Simulation summary

Compound & System & Theory & Remark & Infrared intensity per cell for polarization perpendicular to the surface [km/mol] \\
\hline
low-cristobalite SiO2(101) (single-silanol coverage: 4.9 nm⁻²) & band of the Si-O stretch of OH bonded to Si (mixed with the bend of OH bonded to Si; motion of the slab's own bonds; 8 modes per cell) at the reacting site before the step O-H* + HfI4 → O-HfI3* + HI, 1.6 nm² cell & rev-vdW-DF2 & not checked against measurements & 530 \\